1. Al in Fm-3m, step along [011] on the (100) surface, unreconstructed, one layer high, from the vicinal (5 -1 1) surface with terraces 7.1 Å wide: PBEsol (remark: the same calculation in r2SCAN+rVV10 missed its lab check) step formation energy per period 118 meV, step formation energy per length 41.6 meV/Å
2. gas-phase reaction CH3CHNC(CH3)NC(CH2)CH3 → CH3CHNCNC(CH2)CH3 + CH3: a collision-limit estimate on r2SCAN-D4//PBE0-D3(BJ) with Lindemann falloff (remark: not checked against measurements) log10 of an upper bound on the rate constant in s⁻¹ (300 °C, in 100 Pa of N2) -6.7
3. the gas-phase ion-pair formation e⁻ + Rh(allyl)(CO)2 → Rh(CO)2⁻ + allyl⁺ + e⁻: ωB97M-V//ωB97X-D3(BJ) (remark: not checked against measurements) thermochemical threshold energy at 0 K 9.45 eV
4. a-In-Ga-Zn-O (In:Ga:Zn = 2:2:1) containing an H_i defect, charge +1, as a hydroxyl whose O is bonded to Zn at 1.99 Å, In at 2.16 Å, In at 2.51 Å, with the next O 2.17 Å from H: r2SCAN (remark: a learned potential made the glass; this method's wavenumbers just missed their lab check) harmonic O-H stretch wavenumber 3631 cm-1, O-H bond length 0.971 Å, Bader charge of H 0.58 e